First-principles data

According to r²SCAN+D4, InGaAlP2As (Cm, #8) has a ⟨ε_∞⟩ of 9.325 and a zero-frequency electronic refractive index (directional average) of 3.054.
According to PBEsol, Co4HfNbSi4 (Cmmm, #65) (uniaxially strained by +1.6% along [100]) has a min. optical phonon freq. at Γ (imag. as negative) of 114.7 cm-1.